Calculated properties

| Compound | Symmetry | System | Theory | Remark | Result |
|---|---|---|---|---|---|
| tetragonal La2O5Se2Ta2 | I4/mmm, no. 139 | - | DFT-r2SCAN | doubtful: the average over energy may be far from the value at the Fermi level itself, and can even change the other way | electronic density of states near the Fermi level (within about 0.4 eV) 0.345 states/eV per atom |
| rhombohedral AlBaCaPt | R3m, no. 160 | K at the Ba position, 1 in 7 | DFT-PBEsol | - | electronic density of states near the Fermi level (within about 0.4 eV) 0.851 states/eV per atom |
| orthorhombic Cu3GeLa2 | Fmmm, no. 69 | - | DFT (LDA) | - | electronic density of states near the Fermi level (within about 0.4 eV) 0.686 states/eV per atom |
| tetragonal HfInNb | I4mm, no. 107 | neutral antisite Nb on the In sublattice, 27-atom cell | DFT-r2SCAN | - | electronic density of states near the Fermi level (within about 0.4 eV) 0.828 states/eV per atom |
| MnP-type PW | Pnma, no. 62 | Bi at the P position, 1 in 16 | DFT-PBEsol | - | electronic density of states near the Fermi level (within about 0.4 eV) 0.494 states/eV per atom |
| monoclinic GeMo2Si7V2 | Cm, no. 8 | - | DFT-r2SCAN | - | electronic density of states near the Fermi level (within about 0.4 eV) 0.307 states/eV per atom; shear modulus (VRH average) 159.5 GPa; E_VRH 376.4 GPa; ΔH_mix relative to VMoGe4 (Cmme) and VMoSi4 (Cmme) 9.997 meV/atom; Poisson's ratio (Hill) 0.180; longitudinal sound velocity v_l (polycrystalline) 8.323 km/s |
| rhombohedral AgAl3Cu3 | R3m, no. 160 | - | MS-B86bl | - | electronic density of states near the Fermi level (within about 0.4 eV) 0.290 states/eV per atom |
| hexagonal B3Ru2 | P63/mmc, no. 194 | - | optB88-vdW | - | electronic density of states near the Fermi level (within about 0.4 eV) 0.219 states/eV per atom |
| monoclinic As2InSr2 | Cc, no. 9 | neutral H interstitial, 30-atom cell | r²SCAN+SOC | - | electronic density of states near the Fermi level (within about 0.4 eV) 0.163 states/eV per atom |
| AlB2-type B2Ta | P6/mmm, no. 191 | Cd at the Ta position, 1 in 24 | DFT-PBEsol | - | electronic density of states near the Fermi level (within about 0.4 eV) 0.305 states/eV per atom |
| tetragonal MnN2Ni | I-42d, no. 122 | Mg at the Ni position, 1 in 8 | DFT-HSE06 | doubtful: the cells may differ in a second way, such as a distortion that only some of them made, so their differences needn't come from the stated change | electronic density of states near the Fermi level (within about 0.4 eV) 0.406 states/eV per atom |
| YbPd | Pm-3m | neutral Pd-on-Yb antisite, 32-atom cell | TASK | - | electronic density of states near the Fermi level (within about 0.4 eV) 0.339 states/eV per atom |
| C15 NbCr2 | Fd-3m | Ru substituting for Cr, 1 in 16 | r²SCAN+rVV10 | - | electronic density of states near the Fermi level (within about 0.4 eV) 1.091 states/eV per atom |
| orthorhombic CaPd2Sb | Pnma, no. 62 | La at the Ca position, 1 in 8 | DFT-PBEsol | - | electronic density of states near the Fermi level (within about 0.4 eV) 0.328 states/eV per atom |
| ZrTiPd2Cu2Al2 | P-4m2 | neutral Cu-on-Ti antisite, 32-atom cell | DFT-r2SCAN | - | electronic density of states near the Fermi level (within about 0.4 eV) 0.465 states/eV per atom |
| rhombohedral ordered Sn0.125Ge0.875 | R3, no. 146 | neutral Ge vacancy (site 3 of 3), 32-atom cell | GFN1-xTB (tight binding) | - | electronic density of states near the Fermi level (within about 0.4 eV) 0.337 states/eV per atom |
| trigonal Co6CuNi7 | P3m1, no. 156 | Ag at the Ni position (site 6 of 7), 14.3% Ag | DFT-PBEsol | - | electronic density of states near the Fermi level (within about 0.4 eV) 1.085 states/eV per atom; spin polarization P close to the Fermi level -63.12 %; max. atomic spin moment m_s 1.755 μB |
| Hf3Ta2Ge3 | P63/mcm | - | DFT-PBEsol | - | electronic density of states near the Fermi level (within about 0.4 eV) 0.560 states/eV per atom |
| hexagonal C2SeSnTi4 | P-6m2, no. 187 | - | DFT-HSE06 | - | electronic density of states near the Fermi level (within about 0.4 eV) 0.339 states/eV per atom |
| rhombohedral F6MgMo | R-3, no. 148 | - | MGGAC | - | electronic density of states near the Fermi level (within about 0.4 eV) 0.504 states/eV per atom; spin polarization P close to the Fermi level 100 %; max. atomic spin moment m_s 1.768 μB |
| Hf4Ir3Zn | I4/mmm | neutral B interstitial, 32-atom cell | r²SCAN+SOC | - | electronic density of states near the Fermi level (within about 0.4 eV) 0.503 states/eV per atom |
| tetragonal AuCu2S4Sb | I-42m, no. 121 | Ni at the Au position, 1 in 4 | DFT-PBEsol | - | electronic density of states near the Fermi level (within about 0.4 eV) 0.412 states/eV per atom |
| rhombohedral Ag4Al3 | R3, no. 146 | - | DFT-PBEsol | - | electronic density of states near the Fermi level (within about 0.4 eV) 0.304 states/eV per atom |
| orthorhombic Mo2PtRh | Pmm2, no. 25 | neutral Mo vacancy (site 2 of 2), 32-atom cell | DFT-r2SCAN | - | electronic density of states near the Fermi level (within about 0.4 eV) 0.712 states/eV per atom |
| Ga3PSb2 | P3m1 | neutral Sb vacancy (site 2 of 2), 24-atom cell | LAK | - | electronic density of states near the Fermi level (within about 0.4 eV) 0.131 states/eV per atom |
| Sc9NbGe6 | P-31m | far pair | DFT-r2SCAN | doubtful: the average over energy may be far from the value at the Fermi level itself, and can even change the other way | electronic density of states near the Fermi level (within about 0.4 eV) 0.626 states/eV per atom |
| monoclinic AsSc3Te | P21/m, no. 11 | In at the Sc position (12-fold site), 1 in 18 | DFT-HSE06 | - | electronic density of states near the Fermi level (within about 0.4 eV) 0.504 states/eV per atom |
| monoclinic S7SeTa2W2 | Cm, no. 8 | Sb at the S position (site 7 of 7), 1 in 21 | rVV10 | - | electronic density of states near the Fermi level (within about 0.4 eV) 0.376 states/eV per atom |
| orthorhombic Nb5Ta7 | Cmmm, no. 65 | Ti at the Nb position (site 3 of 3), 1 in 10 | HSEsol | - | electronic density of states near the Fermi level (within about 0.4 eV) 1.150 states/eV per atom |
| tetragonal CaFeIrP2 | I-4m2, no. 119 | neutral Ir vacancy, 25-atom cell | LAK | - | electronic density of states near the Fermi level (within about 0.4 eV) 0.401 states/eV per atom |
| tetragonal CuInPd2 | P4/mmm, no. 123 | neutral antisite Cu on the Pd sublattice, 32-atom cell | DFT-HSE06 | - | electronic density of states near the Fermi level (within about 0.4 eV) 0.218 states/eV per atom |
| delafossite CoO2Pt | - | Zr at the Pt position, 1 in 7 | DFT-r2SCAN | - | electronic density of states near the Fermi level (within about 0.4 eV) 0.284 states/eV per atom |